compound, symmetry, system, functional, remark, result
amorphous Ga-Zn oxide (Ga:Zn = 1:1), -, "Ga atom (bonded to 4 O; 3.94 Å from the defect) at an O vacancy holding one H (charge +1; as H on metal; the missing O was bonded to 1 Ga and 3 Zn; nearest metals Zn at 1.9 Å, Zn at 1.9 Å, Ga at 2.0 Å, Zn at 2.4 Å and Zn at 3.7 Å)", LAK on r2SCAN geometries, such values missed their lab check; a learned potential made the glass, quadrupole interaction constant C_Q of the ⁷¹Ga nucleus -17.1 MHz
"SiCl4 on CoSi(100) (Co/Si termination) precovered by 1,4-diisopropyl-1,4-diazabutadiene at 0.6 per nm²", -, "1.56 nm² cell, iPr-dad: 1,4-diisopropyl-1,4-diazabutadiene", rev-vdW-DF2, -, "shortest Cl-Co distance (adsorbate Cl, surface Co) 2.40 angstrom; longest Cl-Si bond length in the adsorbate 2.07 angstrom"
4H-SiC(0001) with one OH on every top-layer Si atom, -, "ordered monolayer of the aminosilane C15H36N2Si (O-H* + R-SiMe2(NMe2) → O-SiMe2R* + HNMe2, R = 11-aminoundecyl)", r2SCAN+rVV10 on rev-vdW-DF2 geometries, this kind of calculation missed its lab check; on the hexagonally stacked one of this polytype's two terraces, "grafting density giving the lowest per-molecule energy (of 2.04, 2.44 and 3.05) 2.04 molecules/nm²"
protolytic elimination of HI from Hf(OH)2I2 + H2O to form Hf(OH)3I in the gas phase, -, -, ωB97M-V//ωB97X-D3(BJ), -, Eckart-barrier tunneling enhancement factor at the highest saddle point at 100 °C 1.1; Eckart-barrier tunneling enhancement factor at the highest saddle point at 200 °C 1.1; Eckart-barrier tunneling enhancement factor at the highest saddle point at 300 °C 1; Eckart-barrier tunneling enhancement factor at the highest saddle point at 400 °C 1
amorphous In-Ga-Zn oxide (In:Ga:Zn = 1:2:1), -, "O atom (bonded to 3 Ga; 2.97 Å from the defect) at interstitial H (charge +1; as a hydroxyl; nearest metals Zn at 2.2 Å, Zn at 2.6 Å, Ga at 2.7 Å, Ga at 2.8 Å and In at 2.9 Å)", HSE06 on r2SCAN geometries, "such values missed their lab check; a learned potential made the glass; the sign means little, as η is near 1", nuclear quadrupole coupling constant C_Q of ¹⁷O 5.61 MHz
tetragonal (P42/nmc) Hf0.75Zr0.25O2 with Ti on 6.25% of the cation sites, -, "stress-free, one quasi-random Hf23Zr7Ti2O64 cell", r2SCAN+rVV10, "this method missed its lab check; the tetragonal cell is distorted, and is tetragonal only on average; the cell is held, and may deform if free; linear only in small fields", mean static k value at fixed strain 54.1; minimum principal value of the static relative permittivity tensor at fixed strain 18.8; intermediate principal static dielectric constant (strain-clamped) 59.8; largest principal static dielectric constant at fixed strain 83.7
ruthenium (0001) bearing a complete H adlayer in the fcc positions, -, "C atom (in C8H22N2Si; bonded to 3 H and C; C-C 1.52 Å; one of 5 alike) of reacted SiH2(NHtBu)2 (turned into C8H23N2Si (with H from the slab, on Ru)), coverage 0.63 × 10¹⁴ cm⁻²", r2SCAN on r2SCAN+rVV10 geometries, other products may be lower, ground-state QTAIM charge of C 0.03 e; initial-state C 1s CLS range over like atoms (max − min) 0.54 eV
"OH-terminated α-Al2O3(0001) with terminal and bridging OH densities of 5.1 and 5.1 nm⁻², respectively", -, "O atom (bonded to H and C, and to Al of the surface; donating an H bond to O) of intact adsorbed MeOH, coverage 0.73 × 10¹⁴ cm⁻²", r2SCAN ΔSCF on r2SCAN+rVV10 geometries, a bond of the surface opens, binding energy E_b of the oxygen 1s level with respect to the vacuum level of the surface without adsorbates (calibrated to one measured line) 540.14 eV; O 1s core-level shift with respect to the substrate line 3.62 eV; initial-state term of ΔE_B(O 1s) relative to the substrate line 2.78 eV; final-state (screening) contribution to the O 1s binding energy shift from the substrate line 0.84 eV
diamond cubic Si, Fd-3m, "S on Si's site next to interstitial O, net spin 1 μB at charge +1 and 0 μB at charge 0, in a metastable form at charge 0", HSE, such values missed their lab check, "reorganization energy in charge state +1, from the optimized geometry of charge state 0 0.04 eV; Huang–Rhys factor S for relaxation in charge state +1 from the geometry of charge state 0 1.5; effective vibrational energy ħΩ of the charge +1 state along the +1/0 configuration coordinate 25 meV; reorganization energy in charge state 0, from the optimized geometry of charge state +1 0.03 eV; Huang–Rhys factor S for relaxation in charge state 0 from the geometry of charge state +1 1.4; effective vibrational energy ħΩ of the charge 0 state along the +1/0 configuration coordinate 21 meV"
amorphous InGaZnO_x (In/Ga/Zn molar ratio 3/1/1), -, "In atom (neighbours O at 2.09, 2.09, 2.10, 2.16 and 2.21 Å; nearest metal Zn at 3.09 Å; 4.26 Å from the defect) at an O vacancy with one H 3.0 Å away (charge 0; as H on metal; the missing O was bonded to 2 In, 1 Ga and 1 Zn; the metals nearest to the vacant site are In at 2.0 Å, In at 2.1 Å, In at 2.5 Å, Zn at 2.6 Å and Ga at 3.2 Å)", r²SCAN, not checked against measurements; a learned potential made the glass; this method's Ga and In couplings were 30 to 70% too small in two measured radicals; the isotropic part lacks core polarization; this form is never the stable one in HSE06, A_iso(¹¹⁵In) 42.5 MHz; ¹¹⁵In hyperfine coupling tensor principal component (smallest in magnitude) 40.9 MHz; A_mid(¹¹⁵In) (hyperfine principal value of intermediate magnitude) 41.2 MHz; A_max(¹¹⁵In) (hyperfine principal value of largest magnitude) 45.4 MHz
In-Zn-O in the amorphous phase (In:Zn at. ratio 1:3), -, "O atom (bonded to 1 In and 3 Zn; to 2 In and 2 Zn without the defect; 3.70 Å from the defect) at an O vacancy holding one H (charge -1; as H on metal; the missing O was bonded to 1 In and 3 Zn; nearest metals Zn at 1.9 Å, Zn at 2.1 Å, Zn at 2.1 Å, In at 2.2 Å and Zn at 3.1 Å)", r²SCAN, "such values missed their lab check; a learned potential made the glass; it may ionize in a larger cell; metals trap two of the electrons, and in HSE06 such forms are almost never as stable as charge +1", nuclear quadrupole coupling constant C_Q of ¹⁷O 3.64 MHz; η_Q 0.68
individual iridium atom adsorbed on the (111) surface of aluminum under an equibiaxial compressive strain of 3%, -, -, GGA-PBEsol, the same calculation in r2SCAN+rVV10 missed its lab check on metal adatoms, adatom binding energy relative to the free atom (negative = bound) -7.418 eV
SiO2 film on (1-100)-oriented 4H-SiC, -, C atom (bonded to 4 Si at 1.84 to 1.92 Å; 3.1 Å from the defect's centre; 1.9 Å into the 4H-SiC from the interface) at a C vacancy (charge +2; 3.7 Å into the 4H-SiC from the interface) in a stack, HSE, one small model of the interface, ground-state intrinsic atomic orbital (IAO) charge on the carbon atom -1.07 e
gaseous PtF(acac)⁻, -, "doublet, anion of: (acetylacetonato)fluoroplatinum", ωB97X-D3(BJ), -, Hirshfeld atomic charge of Pt 0.01 e; Hirshfeld atomic charge of F -0.47 e; Hirshfeld fragment charge q(acac) -0.54 e; Hirshfeld spin population on the Pt atom 0.86; Hirshfeld spin population on the F atom 0.02; Hirshfeld spin population on the acetylacetonato ligand 0.12
Mo, Im-3m, "randomly placed W atoms on Mo sites, 12.0 per 100 lattice sites", GGA-PBEsol, -, density of states at the Fermi level 0.55 states/(eV atom)
VSi2, "P6222, no. 180", "He at an interstitial site (He_{i}), ground-state configuration, He adjacent to 1 V and 2 Si", r²SCAN, -, Bader charge on He -0.19 e; Bader atomic volume of helium 3.7 Å^3
In-Ga-O in the amorphous phase (In:Ga at. ratio 1:5), -, "Ga atom (bonded to 5 O; 3.25 Å from the defect) at interstitial H (charge -1; as H on metal; nearest metals Ga at 1.6 Å, In at 2.3 Å, Ga at 3.0 Å, In at 3.1 Å and Ga at 3.2 Å)", r²SCAN, "such values missed their lab check; a learned potential made the glass; usually not the lowest form at this charge; the sign means little, as η is near 1", quadrupole interaction constant C_Q of the ⁷¹Ga nucleus -8.0 MHz; η_Q 0.93
rutile SnO2, "P42/mnm, no. 136", "Os incorporated on the Sn sublattice (Os_{Sn}), charge +3, spin 1/2, about D2h symmetry, nucleus: Sn with 6 O at 2.03 to 2.23 Å, 3.8 Å from the atom with the most spin, mean of 4 alike", DD-PBE0 on HSE06 geometries, -, N↑ − N↓ in the atom's Voronoi cell 0.002 electrons
decomposition of adsorbed IrO(CH2CHCH2) to adsorbed IrO and adsorbed CH2CHCH2 on the Ir(100) surface, -, -, rev-vdW-DF2, DFT didn't follow the whole path, "stretched Ir-C bond length in the TS geometry (bond breaking) 3.17 angstrom; abs(ν_imag) at the TS, rigid slab 173 cm-1; transition-state net Bader charge of the adsorbate -0.72 e; ΔE_ZPE‡ for the forward reaction -0.04 eV"
diamond (Fd-3m) with Al on 3.12% of the C sites (5.5×10²¹ cm⁻³), -, "periodic array of neutral dopants, at the undoped r2SCAN lattice, no spin-orbit coupling", HSE06 on r2SCAN geometries, not checked against measurements, calculated intrinsic band gap of the host material 5.296 eV
(110) face of bare tantalum, -, "ordered monolayer of the carboxylic acid C7H5F9O2 (R-COOH → RCOO* + ½ H2, R = 1H,1H,2H,2H-perfluorohexyl), 1-molecule cell, 3.26 molecules/nm²", optB88-vdW on rev-vdW-DF2 geometries, "not checked against measurements; a carboxylate has bent over, and binds through its carbon too", grafting energy per molecule from the vapour onto the ungrafted surface (favourable when negative) -4.39 eV
ZrO2/SiO2/Si(001), -, Zr atom (bonded to 1 H at 1.83 Å and 4 O at 1.97 to 2.18 Å; bonded to the added H; 1.1 Å into the amorphous SiO2 from the SiO2/ZrO2 interface nearest the channel's upper face) at interstitial H (charge -1; 2.7 Å into the amorphous SiO2 from the SiO2/ZrO2 interface nearest the channel's upper face) in a stack, HSE06 ΔSCF, "atoms' shifts narrowly missed their lab check; one small model of the interface; a final state kept from drawing electrons into an empty level; without the defect, a final state kept from drawing electrons into an empty level", Zr 3d BE shift vs. the same atom without the defect -1.01 eV
ZnF2(110) with one added ZnF2 unit, -, "ligand transfer F* + AlCl(CH3)2 → Cl* + AlF(CH3)2, which hands Cl to the added Zn atom (originally bonded to 5 F), 1.65 nm² cell", r2SCAN+rVV10, not checked against measurements; the product has a lower form, "overall reaction energy, separated reactants to separated products -0.19 eV; energy change on desorption of the gaseous product 2.24 eV"
Zn on Ga's site with added H near the interface of Al2O3 on GaN(0001), -, "3.4 Å deep in GaN, interface 1, Ga-face (0001) GaN/Al2O3", HISS, one site in one model; not checked against measurements, defect passivation energy with a reservoir of H2 molecules and a mid-gap Fermi level in GaN (negative for an exothermic reaction) -0.41 eV